{"compound": "Sc₃Mg₃PdAu₂", "space_group": "P6̄2m, #189", "method": "r²SCAN", "unscreened Drude plasma energy [eV]": 3.81, "unscreened plasma energy (minimum over polarisation directions) [eV]": 3.22, "lowest-energy plasmon [eV]": 4.54, "energy width of the transparent range above the plasmon [eV]": 0.00, "localised surface plasmon Q factor (−ε_1/ε_2) for 633 nm light": 0.66, "percentage of solar radiation absorbed by an opaque slab [%]": 36}